{"formula": "AlB6As7", "sg": "R3, #146", "xc": "DFT-PBEsol", "incompressibility [GPa]": 125}
{"formula": "GeMo2C2Sn", "sg": "I-4m2, #119", "xc": "DFT-HSE06", "volume per atom [Å^3/atom]": 17}
{"formula": "AuTl", "sg": "Pnma, #62", "xc": "OFR2", "near-Fermi-level density of states (DOS, window half-width ≈ 0.2 eV) [states/eV per atom]": 0.314}
{"formula": "Ir3RuO8", "sg": "Immm, #71", "case": "ε_[100] = +3%, uniaxial", "xc": "DFT-r2SCAN", "largest Ru–ligand distance in the first coordination shell [Å]": 2.010, "average transverse strain [%]": -0.924}
{"formula": "HfCr4Al3", "sg": "P4/mmm", "xc": "PBEsol+SOC", "net spin moment [μ_B/atom]": 1.2}
{"formula": "NiGaSi2O6", "sg": "R3, #146", "case": "R3 ordered phase, 100% dissimilar pairs", "xc": "vdW-DF2", "near-Fermi-level density of states (DOS, window half-width ≈ 0.4 eV) [states/eV per atom]": 0.301, "DOS spin polarization near EF [%]": -90.71, "largest local magnetic moment (spin contribution) [μ_B]": 1.018}
{"formula": "ScCu2Zn", "sg": "Fm-3m, #225", "xc": "DFT-r2SCAN", "volume per atom [Å^3/atom]": 14}
{"formula": "GeSnO3", "sg": "Pm-3m, #221", "xc": "HSE06+BSE", "optical transition energy (median) [eV]": 4.775}